Simulation summary

[r2SCAN+rVV10] Fe_6 cluster on the bare buckled-dimer Si(100) surface in its p(2×2) cell, lowest form found, unreacted with the surface (remark: this method missed its lab check; an atom lies within the surface; the lowest form lies wholly beneath the top layer; includes a change of depth between the clusters; a larger cell may hold a lower, longer shape; rests on an intact structure that is metastable against reacting with the surface; its magnetic state differs between methods; the flat form isn't level): E_3 + E_3 − EN (adsorbed clusters, N the total number of atoms) = 1.41 eV
[r2SCAN+rVV10] Mo_6 on clean monoclinic WO₃(001), lowest form found, unreacted with the surface (remark: this method missed its lab check; an atom lies within the surface; includes a change of depth between the clusters; rests on an intact structure that is metastable against reacting with the surface): E_3 + E_3 − EN (adsorbed clusters, N the total number of atoms) = -0.09 eV